Computed values

Cs5PtAs2 (space group #194)
functional: r²SCAN+rVV10
electric field gradient Vzz at As: -5.24 ×10²¹ V/m²
asymmetry parameter η of the As EFG tensor: 0.00
absolute value of eQV_zz/h at the arsenic nucleus: 39.4 MHz
highest-frequency As NQR line: 19.7 MHz

Cs2Ba3I8 (space group #12)
functional: r²SCAN+rVV10
electric field gradient Vzz at Cs: -1.86 ×10²¹ V/m²
asymmetry parameter η of the Cs EFG tensor: 0.08
absolute value of eQV_zz/h at the cesium nucleus: 0.154 MHz
highest-frequency Cs NQR line: 0.033 MHz

Sr2CuPtO6 (space group P21/c)
functional: r²SCAN+U
electric field gradient Vzz at Sr: -4.96 ×10²¹ V/m²
asymmetry parameter η of the Sr EFG tensor: 0.23
absolute value of eQV_zz/h at the strontium nucleus: 36.6 MHz
highest-frequency Sr NQR line: 6.08 MHz
electric field gradient Vzz at Cu: 18.1 ×10²¹ V/m²
asymmetry parameter η of the Cu EFG tensor: 0.10

Ca7Tl3N2 (space group #65)
functional: r2SCAN
electric field gradient Vzz at N: -0.25 ×10²¹ V/m²
asymmetry parameter η of the N EFG tensor: 0.92
absolute value of eQV_zz/h at the nitrogen nucleus: 0.125 MHz
highest-frequency N NQR line: 0.122 MHz

AgCd2AlO4 (space group I-42m)
functional: r2SCAN
electric field gradient Vzz at Ag: 10.3 ×10²¹ V/m²
asymmetry parameter η of the Ag EFG tensor: 0.00
electric field gradient Vzz at Cd: 3.17 ×10²¹ V/m²
asymmetry parameter η of the Cd EFG tensor: 0.00
electric field gradient Vzz at Al: 0.088 ×10²¹ V/m²
asymmetry parameter η of the Al EFG tensor: 0.00

Rb3NdAc2O6 (space group #12)
functional: r2SCAN
electric field gradient Vzz at Ac: 46.2 ×10²¹ V/m²
asymmetry parameter η of the Ac EFG tensor: 0.01

LiTiO2 (space group #70)
functional: r²SCAN+U
electric field gradient Vzz at Li: 0.137 ×10²¹ V/m²
asymmetry parameter η of the Li EFG tensor: 0.17
absolute value of eQV_zz/h at the lithium nucleus: 0.132 MHz
highest-frequency Li NQR line: 0.067 MHz
electric field gradient Vzz at Ti: 6.96 ×10²¹ V/m²
asymmetry parameter η of the Ti EFG tensor: 0.39

Pd2AuGa (space group #69)
functional: r2SCAN
electric field gradient Vzz at Ga: 2.00 ×10²¹ V/m²
asymmetry parameter η of the Ga EFG tensor: 0.55
absolute value of eQV_zz/h at the gallium nucleus: 8.29 MHz
highest-frequency Ga NQR line: 4.35 MHz